DFT results

Within HSE06 on r²SCAN geometries, an H atom (neighbours Zn at 1.75 Å (which has 3 O), In at 1.92 Å (5 O); nearest O at 2.75 and 2.77 Å) at an O vacancy holding one H (charge +1; as H on metal; the missing O was bonded to 3 In and 1 Zn; nearest metals Zn at 2.0 Å, In at 2.0 Å, In at 2.7 Å, In at 3.1 Å and Ga at 3.3 Å) in amorphous phase of InGaZnO4 (3 K/ps quench) (remark: such values missed their lab check, which had only other elements; a learned potential made the glass) is found to have a quadrupole coupling C_Q of ²H of 0.062 MHz and a field-gradient asymmetry η of 0.07.